Calculated properties

Al on Si's site in a stack of amorphous HfO2 and amorphous SiO2 between TiN(001) electrodes with 1.7 more O per nm², 2.9 Å from the electrode's outer plane at interface 2 (with the amorphous SiO2), at a site bonded to 4 O, 8.6×10¹³ per cm² by HSE (remark: one site in one model; only its sign was checked against measurements) → change in electron barrier height, ΔΦ_B,n (positive = higher EWF) 0.50 eV